Computed values

Formula; Case; Theory; Remark; Result
hydroxylated α-cristobalite SiO2(101) with 4.9 single silanols per nm²; "reaction O-SiH3* + H2O2 → O-SiH2(OH)* + H2O (oxidant's insertion; following O-H* + SiH3(NiPr2) → O-SiH3* + HNiPr2; the grafted Si is bonded to one O of the surface), 1.63 nm² slab cell"; transition-state theory on r2SCAN+rVV10; not checked against measurements; "log10 of the rate constant in s⁻¹ from the adsorbed state at 100 °C 3.4; log10 of the rate constant in s⁻¹ from the adsorbed state at 200 °C 5.1"
silicon (100)-(2×1) with a single fluorine on each dimer atom; "etch step (*Si)2(*SiF)GeF + HF(g) → (*Si)2GeF2 + *SiHF (HF breaking the Ge-Si dimer bond; Ge in place of the reacting Si atom), lateral cell area of 1.18 nm²"; transition-state theory on ωB97M-V//r2SCAN+rVV10; r2SCAN+rVV10 missed its lab check on barriers; "log10 of the rate constant (s⁻¹) from the adsorbed state at 25 °C -18.0; log10 of the rate constant (s⁻¹) from the adsorbed state at 250 °C -4.7; log10 of the rate constant (s⁻¹) from the adsorbed state at 600 °C 2.4"
β-Si3N4(0001) slab with 6.0 NH2 and 6.0 NH surface sites per nm²; "reaction Al-N-H* + TaCl5 → Al-N-TaCl4* + HCl (next cycle's ligand exchange; following N-H* + AlMe3 → N-AlMe2* + CH4 and then N-AlMe2* + NH3 → N-AlMe(NH2)* + CH4 and then N-AlMe(NH2)* + NH3 → N-Al(NH2)2* + CH4; the grafted Al is bonded to one N and two NH2 of the surface), periodic cell with a 1.50 nm² cross section"; transition-state theory on RPBE//r2SCAN+rVV10; "r2SCAN+rVV10 missed its lab check on barriers; a higher saddle may lie on the way; other bonds change too; this method's largest rise lies between other states"; "log10 of the rate constant (s⁻¹) for reaction from the adsorbed state at 100 °C 0.0; log10 of the rate constant (s⁻¹) for reaction from the adsorbed state at 200 °C 2.9; log10 of the rate constant (s⁻¹) for reaction from the adsorbed state at 300 °C 4.8; log10 of the rate constant (s⁻¹) for reaction from the adsorbed state at 400 °C 6.2"
hydroxylated anatase TiO2(001) with 4.7 terminal OH/nm²; "reaction O-H* + O-TiBr3* → (O)2TiBr2* + HBr (later ligand exchange; following O-H* + TiBr4 → O-TiBr3* + HBr; the grafted Ti is bonded to one O and one OH of the surface), 1.28 nm² slab cell"; transition-state theory on RPBE//r2SCAN+rVV10; r2SCAN+rVV10 missed its lab check on barriers; "log10 of the rate constant in s⁻¹ at 100 °C 9.3; log10 of the rate constant in s⁻¹ at 200 °C 10.0; log10 of the rate constant in s⁻¹ at 300 °C 10.4; log10 of the rate constant in s⁻¹ at 400 °C 10.7"
clean GaP(110) surface; "etch step *Ga + *PH2 + HCl(g) → *Ga-Cl + PH3(g) (HCl turning PH2 into PH3; once the site has reacted with 2 HCl), lateral cell area of 1.25 nm²"; transition-state theory on ωB97M-V//r2SCAN+rVV10; "not checked against measurements; a lower path may exist; the products lie above the transition state; the saddle may be that of another motion"; "log10 of the rate constant (s⁻¹) from the adsorbed state at 25 °C -0.7; log10 of the rate constant (s⁻¹) from the adsorbed state at 250 °C 5.2; log10 of the rate constant (s⁻¹) from the adsorbed state at 600 °C 8.4"
(2×2) N-adatom reconstruction of InN(0001) (otherwise H-covered); reaction SiH3* + H* → SiH4(g) (recombinative desorption) at an adatom and the nearest rest atom (N-SiH3 and In-H), 1.30 nm² slab cell; transition-state theory on r2SCAN+rVV10; "this method missed its lab check on barriers; the products lie above the transition state; the reference surface relaxed to a lower form"; "log10 of the rate constant in s⁻¹ at 400 °C -8.0; log10 of the rate constant in s⁻¹ at 550 °C -4.2; log10 of the rate constant in s⁻¹ at 700 °C -1.5"
otherwise clean GaAs(110), strained by +3.0% in its plane; reaction CH3* + H* → CH4(g) (recombinative desorption) at two bonded surface atoms (Ga-CH3 and As-H), 1.44 nm² cell; transition-state theory on rev-vdW-DF2//r2SCAN+rVV10; "r2SCAN+rVV10 missed its lab check on barriers; a higher saddle may lie on the way"; "log10 of the rate constant in s⁻¹ at 400 °C 2.1; log10 of the rate constant in s⁻¹ at 550 °C 4.1; log10 of the rate constant in s⁻¹ at 700 °C 5.5"
otherwise clean AlAs(110); reaction CH3* + H* → CH4(g) (recombinative desorption) at two top atoms that face each other across a trough (Al-CH3 and As-H), periodic cell with a 1.36 nm² cross section; transition-state theory on rev-vdW-DF2//r2SCAN+rVV10; r2SCAN+rVV10 missed its lab check on barriers; "log₁₀(k/s⁻¹) for barrier crossing at 400 °C 4.6; log₁₀(k/s⁻¹) for barrier crossing at 550 °C 5.9; log₁₀(k/s⁻¹) for barrier crossing at 700 °C 6.8"